DFT results

| Crystal | Space group | System | Functional | Remark | Result |
|---|---|---|---|---|---|
| [1-10]-axis Σ17 (223) STGB in C (A4, diamond structure) | - | - | PBEsol | not checked against measurements; a lower structure may exist; may not be converged | work of separation 7.91 J m⁻² |
| Mo | - | complex of Si at a substitutional site and a Mo vacancy (SiMo–VMo), in the lowest form on its migration path | r²SCAN | a rival form or path lies close; the same calculation in PBEsol missed its lab check | minimum principal component of the elastic dipole tensor (positive = expansive) -15.2 eV; P$_2$, elastic dipole tensor eigenvalue with P$_1$ ≤ P$_2$ ≤ P$_3$ (positive for expansion) -15.2 eV; highest principal component of the elastic dipole tensor, P$_{max}$ (positive for expansion of the host) -14.9 eV |
| INT2 for Ta–O bond cleavage in TaO(OH)$_2$-OTaO(OH)$_2$ (Ta$_2$O$_5$ cluster model) by aqueous HF$_2$⁻ | - | 3 further explicit waters, etchant at 1 mol/L, a path on which the metal first binds the new group; at this point: with the bond whole and a new group other than water on the metal | B3LYP-D4/C-PCM | - | Ta–O(leaving group) distance 1.889 Å |
| monoclinic HfO$_2$ | - | C substituting for O (CO), charge +3, spin 1/2, on the O site with 3 Hf at a mean 2.08 Å, about C1 symmetry, nucleus: Hf with 6 O at 2.02 to 2.28 Å and 1 C at 2.45 Å, 2.45 Å from the atom with the most spin | HSE06 | the isotropic part lacks core polarization | A$_{iso}$(¹⁷⁷Hf) 60.8 MHz; ¹⁷⁷Hf dipolar HFC A$_{dip}$ (A∥ = A$_{iso}$ + 2A_dip) 6.84 MHz |
| amorphous SiO2 with 4.1 OH per nm² | - | band of the symmetric N-C stretch of CH3 bonded to N (mixed with the rock of CH3 bonded to N; 2 modes per cell) at the reacting site before the step O-H* + O-Hf(C5H5)(NMe2)2* → (O)2Hf(C5H5)(NMe2)* + HNMe2 (earlier: HfCp(NMe2)3 binds at O-H and loses NMe2 as HNMe2), 1.5 nm² cell | rev-vdW-DF2 | one small patch, and a learned potential made the glass | bond length averaged over the stretching bonds 1.466 Å |
| Rh(111) with H at the transition state for inward diffusion | - | the most weakly bound atom of an adsorbed layer of 10.6 H atoms/nm² (6 per cell), with the others left on the surface, between its most stable site up to 2.15 Å deep and that 2.15 to 4.3 Å deep | rev-vdW-DF2 | - | H height above the topmost atoms of the clean surface -2.15 Å; r(H–nearest Rh) 1.67 Å; distance d_H–H to the nearest neighbouring H of the overlayer 4.14 Å; atoms-in-molecules (AIM) charge of hydrogen -0.10 e |
| amorphous In-Ga-Zn-O (In:Ga:Zn = 1:4:1) | - | Ga atom (bonded to 4 O; 3.89 Å from the defect) at interstitial H (charge -1; as H on metal; nearest metals Ga at 1.6 Å, Ga at 1.7 Å, Ga at 2.9 Å, Ga at 3.1 Å and Ga at 3.2 Å) | r²SCAN | not checked against measurements; a learned potential made the glass; usually not the lowest form at this charge; without the cell's charged background, about 0.2 eV higher per unit of positive charge; with the core hole its sign may differ | initial-state contribution to the Ga 1s binding energy shift from the average over Ga atoms in the defect-free film 0.23 eV; initial-state chemical shift of the Ga 1s XPS binding energy from the same atom's defect-free value 0.03 eV |
| the gas-phase dissociative electron attachment e⁻ + GaCl2(OH2) → GaCl(OH2)⁻ (as loosely held pieces) + Cl | - | - | PBE0-D3(BJ)//ωB97X-D3(BJ) | not checked against measurements | thermodynamic threshold energy at 0 K 1.97 eV |
| CF adsorbed on Ru(0001) precovered with 3.9 C per nm² | - | 1.02 nm² cell | rev-vdW-DF2 | the search may have missed a lower arrangement of the layer | shortest C–Ru bond length between adsorbate and surface 2.02 Å; C–F bond length in the adsorbate 1.32 Å |
| Si-Si scission by OH⁻(aq) (Si model cluster: SiH$_2$(SiH$_3$)-SiH$_3$) | - | 3 further explicit waters, etchant at 1 mol/L, associative path | PBE0-D3(BJ)/SMD//B3LYP-D4 | this method missed its lab check; in ωB97M-V/SMD it lies below a neighboring minimum, so is no barrier from that side | G$_{rel}$ of the 3rd TS (H transfer, T = 25 °C, zero at separated reactants) 40.2 kJ/mol |
| θ-Al$_2$O$_3$ | C2/m, No. 12 | complex of Si substituting for Al and an interstitial H atom (Si$_{\mathrm{Al}}$–H$_{\mathrm{i}}$), in its lowest form at each charge | HSE06 | the pair may not be bound; not checked against measurements | min eig(P$_{ij}$), elastic dipole tensor, q = +2, E$_F$ − E$_{VBM}$ = 0 (positive for expansion) -4.2 eV; intermediate principal value of the elastic dipole tensor (positive = expansive) for charge state +2, Fermi level at the VBM 2.3 eV; P$_1$ in the +2 charge state for E$_F$ = E$_v$ (elastic dipole principal values ordered P$_1$ ≥ P$_2$ ≥ P$_3$, positive for dilatation of the crystal) 6.3 eV |
| interstitial-type H defect near the boundary of non-crystalline HfO$_2$ on non-crystalline In$_3$GaZn$_2$O$_8$ | - | 6.3 Å into the amorphous In3GaZn2O8 from interface 1, bonded to 1 O at charge +1, bonded to 2 In at charge -1 | HSE06 | one site in one model; one charge is only metastable; the glass itself may hold the carrier; its depth differs with its charge; this method missed its lab check | (+1/-1) charge transition level above the a-In$_3$GaZn$_2$O$_8$ VBM 3.20 eV; trap level (+1/-1) below E$_C$ of a-In$_3$GaZn$_2$O$_8$ -0.94 eV; (+1/-1) charge transition level above the a-HfO$_2$ VBM 3.37 eV; trap level (+1/-1) below E$_C$ of a-HfO$_2$ 2.19 eV |
| amorphous In-Ga-Zn-O (In:Ga:Zn = 1:1:2) | - | O atom (neighbours Ga at 1.83 Å (which has 4 O), Ga at 1.84 Å (4 O), In at 2.21 Å (6 O)), defect-free, quenched sample 1, 1 eV broadening, energy scale calibrated to ZnO's measured peak | r²SCAN with half a core hole | such values missed their lab check; a learned potential made the glass | photon energy at which the O K-edge absorption cross section first reaches 0.25 Mb 532.57 eV; O K-edge XAS centroid (528–548 eV) 538.93 eV; position of the 1st of 2 absorption peaks at the O K edge 535.9 eV; E$_{peak}$ (O K-edge XAS, 2nd of 2 peaks) 539.5 eV |
| ZnInGaO4 | R3m | Si on Zn's site | DD-RSH-CAM + a hydrogenic model with r²SCAN's band mass | the host's gap may be too wide | trap level E$_t$ − E$_v$ (2+/1+) 4.36 eV; trap depth E$_c$ − E$_t$ (2+/1+) 0.11 eV; trap level E$_t$ − E$_v$ (1+/0) 4.44 eV; trap depth E$_c$ − E$_t$ (1+/0) 0.03 eV |
| amorphous-phase Si$_3$N$_4$ | - | reaction Si-N + H2S → Si-SH + H-N of one molecule with one Si-N bond, at one 1.78 Å bond picked for a low transition state, with the attacked Si bonded to 4 N, and the leaving N to 3 Si at angles of 116° and 125° to the bond | r²SCAN on r²SCAN+rVV10 geometries | the same calculation in r2SCAN+rVV10 missed its lab check on reaction energies; a learned potential made the glass; other bonds change too; the molecule splits at another bond first; the attacked bond doesn't fully break | ΔE$_{rxn}$ (vs. free molecule + empty glass, negative = favourable) 2.90 eV |
| RuAl | Pm-3m, No. 221 | N$_{\mathrm{i}}$ migration, under 1 bar of N2, as if the solution stayed dilute and no compound formed | PBEsol + harmonic transition-state theory on rescaled r²SCAN geometries and vibrations | not checked against measurements | log₁₀ of the permeability Φ (atoms m⁻¹ s⁻¹) at 100 °C -11.8; log₁₀ of the permeability Φ (atoms m⁻¹ s⁻¹) at 400 °C 1.5; log₁₀ of the permeability Φ (atoms m⁻¹ s⁻¹) at 800 °C 7.8 |
| clean (110)-oriented InP surface | - | surface In atom (bonded to 2 P, and to 2 O of the adsorbate; 0.2 Å below the adsorbate-free surface's top heavy atom) beside reacted O3 (split into 3 × O (on In and P)), coverage 0.68 per nm² | r²SCAN on r²SCAN+rVV10 geometries | other products may be lower | atoms-in-molecules (AIM) charge on In in the ground state 1.16 e; q$_{Bader}$(In) with the core hole (hole charge included) 1.36 e |
| gas-phase reaction Ru(EtCp)(dmpd) + H2 → Ru(EtCp)H + Hdmpd | - | dmpd: 2,4-dimethylpentadienyl | transition-state theory on CCSD(T)//PBE0-D3(BJ) | not checked against measurements; the saddle lies below the separated products; oxidative addition wasn't searched | log10 of the effective first-order rate constant in s⁻¹ for 100 Pa of coreactant at 200 °C -19.7; log10 of the effective first-order rate constant in s⁻¹ for 100 Pa of coreactant at 300 °C -14.3; log10 of the effective first-order rate constant in s⁻¹ for 100 Pa of coreactant at 400 °C -11.6 |
| bare cubic TaN(100), distorted | - | C atom (bonded to 2 C and O, and to Ta of the surface) of intact adsorbed hexafluoroacetylacetone (enol), coverage 0.65 per nm² | RPBE ΔSCF on r²SCAN+rVV10 geometries | its lab check passed, but had no case like this; the thin slab distorts; the surface is metastable, as it has a lower form; the slab is probably too thin, so it may be 0.4 eV off | C 1s BE (vs. E$_F$, one-point calibration to experiment) 286.29 eV |
| N-doped anatase TiO$_2$ with 1 N on the O sublattice and 1 H at interstitial sites per 16 f.u. | - | lowest arrangement found, stress-free | r²SCAN+rVV10 | this method missed its lab check; the rutile cell can't hold a distortion that may lower it; these methods wrongly put other TiO2 phases below rutile | relative phase energy E − E(rutile) -7.2 meV per formula unit |
| breaking of the Si-O bond in a cluster model of SiO$_2$, Si(OH)$_2$F-OSiH$_3$, on reaction with OH⁻ in the aqueous phase | - | 2 further explicit waters, etchant at 1 mol/L, associative path | ωB97M-V/SMD//B3LYP-D4 | this method missed its lab check | gas-phase electronic contribution to the activation free energy at 25 °C 32.4 kJ/mol; continuum solvation contribution to the Gibbs energy of activation at 25 °C 15.0 kJ/mol; zero-point vibrational energy (ZPVE) contribution to the Gibbs energy of activation at 25 °C -0.7 kJ/mol; thermal enthalpy contribution to ΔG‡ at 25 °C -5.5 kJ/mol; entropic barrier −TΔS‡ at 25 °C 14.7 kJ/mol |
| 3C-SiC | F-43m | Mg on C's site, in the growth that favours it most, with chemical potentials relative to the elements of -0.31 eV for Mg and -0.59 eV for C | r²SCAN with HSE06 band edges | not converged with the cell's size; not checked against measurements | formation energy in the +1 charge state with the Fermi level at the valence band maximum 7.02 eV; formation energy in the 0 charge state with the Fermi level at the valence band maximum 8.97 eV; formation energy in the -1 charge state with the Fermi level at the valence band maximum 11.91 eV |
| free-standing (101) slab of nonpolar orthorhombic (Pbcn) ZrO$_2$ with 12 cation layers | - | indexed on a 5.0 × 5.6 × 5.2 Å cell, bare | LDA on r²SCAN+rVV10 geometries | not checked against measurements; the Pbcn crystal isn't quite a minimum; the film left that phase as it relaxed, and what it became depends on the search | surface excess energy per unit area relative to the parent crystal, averaged over both sides 1.097 J m⁻²; E − E(bulk monoclinic P21/c) 429.6 meV per cation; abs(E$_{vac}$(top face) − E$_{vac}$(bottom face)) 0.00 eV |
| hydrogenated a-SiC containing 42 atom % H (Si$_{40}$C$_{44}$H$_{60}$ supercell) | - | reaction Si-Si + HF → Si-F + H-Si of one molecule with one Si-Si bond, at one 2.47 Å bond picked for a low transition state, with the attacked Si bonded to 3 C and 1 Si, and the leaving Si to 3 C and 1 Si at angles of 101°, 110° and 119° to the bond, with the molecule beside it, before it reacts | r²SCAN+rVV10 | the glass is a bond-switching model | separation between the attacked Si and the departing Si 2.47 Å; Si···F separation of the attacked centre and the guest molecule's F 2.48 Å; distance between the F of the molecule and the transferred H 0.97 Å; Si(leaving)–H(transferred) distance 3.77 Å |